Simulation summary

RPBE//rev-vdW-DF2 predicts that the loss of one Br atom from adsorbed SiBrCH3 to the W(110) surface, leaving SiCH3* and Br* (remark: not checked against measurements) has an energy change of the surface reaction, each species adsorbed on its own of -4.26 eV.
r²SCAN+rVV10//rev-vdW-DF2 gives the reaction TiCpCl3* + Si* → TiCpCl2* + SiCl* on Si/Ti-terminated C54-TiSi2(131) (axes a < b < c) (remark: this method puts whole depositions too far uphill) an energy change of the surface reaction, each species adsorbed on its own of -0.61 eV.
rev-vdW-DF2 gives the reaction C2H6* → 2 CH3* on Mo/Si-terminated tetragonal MoSi2(110) (remark: not checked against measurements) an energy change of the surface reaction, each species adsorbed on its own of 0.46 eV.
r²SCAN+rVV10//rev-vdW-DF2 predicts that cyclo[C(CF3)CHC(CF3)OSiHO]* → cyclo[C(CF3)CHC(CF3)OSiO]* + H* on Ir(111) (remark: not checked against measurements) has an energy change of the surface reaction, each species adsorbed on its own of 0.21 eV.
optB88-vdW//rev-vdW-DF2 predicts that the bond-breaking step that turns adsorbed CH3CHCH2 into adsorbed CH3CHCH plus hydrogen adatom on Al/Ru-terminated RuAl(110) (remark: not checked against measurements) has an energy change of the surface reaction, each species adsorbed on its own of -0.17 eV.
rev-vdW-DF2//r²SCAN+rVV10 predicts that the reaction SiH2Cl2 → SiH2Cl* + Cl* (dissociative adsorption) on uncovered Ni(111) surface (0.83 nm² supercell) (remark: not checked against measurements) has a product energy referenced to the separated reactants of -2.06 eV.
HSE06-D3(BJ)//r²SCAN+rVV10 predicts that the ligand transfer O* + Hacnac → O-H* + acnac* (acnac = 4-iminopent-2-en-2-olate), which hands acnac to a top Y atom (originally bonded to 5 O) on bare bixbyite Y2O3(111) (1.94 nm² cell) (remark: not checked against measurements; the ligand ends on another atom) has an energy of reaction, separated reactants to product of -2.52 eV.
RPBE//rev-vdW-DF2 predicts that the reaction SiCH2CHCH2* → CH2CHCH2* + Si* on Ni/Si-terminated NiSi(010) (axes b < a < c) (remark: not checked against measurements) has an energy change of the surface reaction, each species adsorbed on its own of -0.09 eV.
r²SCAN+rVV10 gives the reaction O-H* + O-Ti(OiPr)3* → (O)2Ti(OiPr)2* + iPrOH (later ligand exchange; following O-H* + Ti(OiPr)4 → O-Ti(OiPr)3* + iPrOH; the grafted Ti is bonded to two O of the surface) on monoclinic HfO2(-111) ALD starting surface with 2.3 terminal hydroxyls and 2.3 bridging hydroxyls (OH) per nm² (1.31 nm² supercell) (remark: not checked against measurements) an energy of reaction to the separated products of 2.89 eV, a reaction energy to infinitely separated products (best site among those sampled) of 2.55 eV, a ΔE_rxn (adsorbed products, before desorption) of 1.41 eV and an energy needed to release the adsorbed product into the gas phase of 1.48 eV.
rev-vdW-DF2 on r²SCAN+rVV10 geometries gives the reaction Si-O + HCl → Si-Cl + H-O of one molecule with one Si-O bond in B-doped silica glass with B/Si = 4/15 (simulated as Si30B8O72) (representative scissile bond of 1.62 Å, attacked Si center 4-fold coordinated by O, departing O 2-fold by Si with a bond angle of 130°) (remark: the same calculation in r2SCAN+rVV10 missed its lab check on reaction energies; the glass is a bond-switching model) an energy change on reaction, starting from the free gas and the gas-free glass (negative when favoured) of 0.76 eV.
rev-vdW-DF2 on r²SCAN+rVV10 geometries gives the reaction Si-O + HCl → Si-Cl + H-O of one molecule with one Si-O bond in glassy SiO2 of low density (representative scissile bond of 1.62 Å, attacked Si center 4-fold coordinated by O, departing O 2-fold by Si with a bond angle of 123°) (remark: the same calculation in r2SCAN+rVV10 missed its lab check on reaction energies; the glass is a bond-switching model) an energy change on reaction, starting from the free gas and the gas-free glass (negative when favoured) of 0.77 eV.
RPBE//rev-vdW-DF2 predicts that CH2CHC* + O* -> CHCHC* + OH* on Pt (111) (remark: not checked against measurements) has an energy change of the surface reaction, each species adsorbed on its own of 0.41 eV.
rev-vdW-DF2//r²SCAN+rVV10 gives the etch step XeF2(g) → F (on 1 Ru) + XeF (on 2 Ru) (XeF2 breaking its Xe-F bond) on Ru (10-10) surface, no adsorbates (0.92 nm² supercell) (remark: not checked against measurements; its electronic state is in doubt; r2SCAN+rVV10's magnetism here may be an artefact) an energy of reaction, separated reactants to product of -2.82 eV.
RPBE//rev-vdW-DF2 gives the surface reaction CF2C(O)CC(CF3)O_ads → CF3C(O)CC(CF)O_ads + F_ads on single-crystal Rh(100) (remark: not checked against measurements) an energy change of the surface reaction, each species adsorbed on its own of -0.77 eV.
optB88-vdW//rev-vdW-DF2 predicts that bond cleavage in HCOOH* to yield COOH* and H* on Mo(321) with an acetylacetonate adlayer of 1.8 ligands nm⁻² (1.67 nm² cell, acac: acetylacetonate) (remark: not checked against measurements; the layer has a lower arrangement that the search missed) has an energy change of the surface reaction, each species adsorbed on its own of -0.63 eV.
r²SCAN+rVV10 gives the etch step (*Si)SiCl3 + H2O(g) → *SiH + SiCl3(OH)(g) (H2O breaking the last Si-Si back bond; once the site has reacted with 2 Cl2) on Cl/Si(100)-(2×1) with Cl-Si-Si-Cl dimers (cell area 1.18 nm²) (remark: not checked against measurements; includes the strain of a crowded layer; may include the relief of strain in an etched pit) a ΣE(isolated products) − ΣE(isolated reactants) of -3.15 eV, a reaction energy before product desorption (relative to isolated reactants) of -3.58 eV and an energy required to desorb the volatile reaction product of 0.43 eV.
RPBE//r²SCAN+rVV10 gives the reaction O-H* + (O)2TiCl2* → (O)3TiCl* + HCl (later ligand exchange; following O-H* + TiCl4 → O-TiCl3* + HCl and then O-H* + O-TiCl3* → (O)2TiCl2* + HCl; the grafted Ti is bonded to two O and one OH of the surface) on OH-terminated α-Al2O3(0001) with a bridging-OH coverage of 15.3 per nm² (1.37 nm² supercell) (remark: not checked against measurements) an energy of reaction to the separated products of 0.46 eV.
rev-vdW-DF2 on r²SCAN+rVV10 geometries predicts that the reaction Zn-O + H2S → Zn-SH + H-O of one molecule with one Zn-O bond in a-InGaZnO4 (minimum over the sampled bonds of this type) (remark: the same calculation in r2SCAN+rVV10 missed its lab check on reaction energies; a learned potential made the glass; the search is unsure in glasses with a metal; the attacked bond doesn't fully break) has an energy change on reaction, starting from the free gas and the gas-free glass (negative when favoured) of -0.04 eV.
rev-vdW-DF2 predicts that SiH3Cl* → SiH3* + Cl* on Co-precovered, Si-terminated CoSi2(111) (5.4 Co/nm²) (supercell area of 1.12 nm²) (remark: not checked against measurements; an adsorbed state may be short-lived; it may split as it lands) has an energy change of the surface reaction, each species adsorbed on its own of -0.47 eV.
PBE0-D3(BJ) on r²SCAN+rVV10 geometries predicts that the reaction Hf-O + HBr → Hf-Br + H-O of one molecule with one Hf-O bond in a-Hf2Si2O5N2 (at one 2.05 Å bond picked for a low transition state, with the attacked Hf bonded to 4 O and 1 N, and the leaving O to 1 Si and 1 Hf at an angle of 139° to the bond) (remark: the same calculation in r2SCAN+rVV10 missed its lab check on reaction energies; a learned potential made the glass; other bonds change too; the search is unsure in glasses with a metal; the molecule splits at another bond first; the attacked bond doesn't fully break) has an energy change on reaction, starting from the free gas and the gas-free glass (negative when favoured) of -1.32 eV.
HSE06-D3(BJ)//r²SCAN+rVV10 with a ωB97M-V cluster correction predicts that the etch step (*Ge)2GeBr2 → the surface without it + GeBr2(g) (GeBr2 leaving; once the site has reacted with 1 HBr) on Ge(100)-(2×1), with one H on each dimer atom (1.28 nm² cell) (remark: r2SCAN+rVV10 missed its lab check on desorption) has a reaction energy for infinitely separated products of 2.91 eV.
rev-vdW-DF2 predicts that the reaction CO* → C* + O* on Si-terminated Mo3Si(110) precovered with 3.0 CO per nm² (supercell area of 1.35 nm²) (remark: not checked against measurements) has an energy change of the surface reaction, each species adsorbed on its own of 0.53 eV.
optB88-vdW//rev-vdW-DF2 gives the reaction Hf(N(CH3)2)3(NH)* → Hf(N(CH3)2)3* + NH* on Hf/N-terminated HfN(100) (remark: this method puts whole depositions too far uphill) an energy change of the surface reaction, each species adsorbed on its own of 1.84 eV.
r²SCAN+rVV10 gives the ligand transfer F* + HCOOH → HCOO* + HF, which hands HCOO to a top Al atom (originally bonded to 4 F and 2 O) on amorphous AlOF (1.39 nm² supercell) (remark: not checked against measurements; one site of one small amorphous model; other bonds change too; the product has a lower form; the starting site has a lower form) an energy change of reaction, separated reactants to products after desorption of 1.41 eV and an energy of the desorbed gaseous product relative to its adsorbed state of 1.79 eV.